Calculations on the etch step (*Si)(*SiH)2SiF + HCl(g) → (*SiH)2SiClF + *SiH (HCl breaking the Si-Si back bond) on H-covered Si(110) with one adatom bound to each topmost Si (lateral cell size: 1.25 nm²) with HSE06-D3(BJ)//r2SCAN+rVV10 with a ωB97M-V cluster correction (remark: not checked against measurements) yield an adsorption energy before reaction (negative if bound) of -0.23 eV and a reaction energy (from the separated reactants to the product) of -0.68 eV.

Calculations on the ligand transfer O* + TiF4 → O-TiF3* + F*, which hands F to a top Si atom (originally bonded to 4 O) on amorphous SiO2 with 1.4 free OH groups per square nanometre (in-plane supercell area: 1.45 nm2) with r2SCAN+rVV10 (remark: not checked against measurements; one patch of a glass that a learned potential made; the site is in a strained three-membered ring; the surface is metastable, as it has a lower form) yield an adsorption energy before reaction (negative if bound) of -0.98 eV and a reaction energy (from the separated reactants to the product) of -2.06 eV.

With r2SCAN+rVV10, we obtain for the reaction BCl3(g) + H* → BCl2* + HCl(g) (exchange with a surface group; the two bonds swap partners) at a surface Ge atom next to Si on Si(001)-2x1:H (2.36 nm² simulation cell) (remark: not checked against measurements) an adsorption energy before reaction (negative if bound) of -0.25 eV, a reaction energy (from the separated reactants to the separated products) of 0.53 eV, a reaction energy (from the separated reactants to the adsorbed products, before desorption) of 0.35 eV and a desorption energy of the gaseous product of 0.19 eV.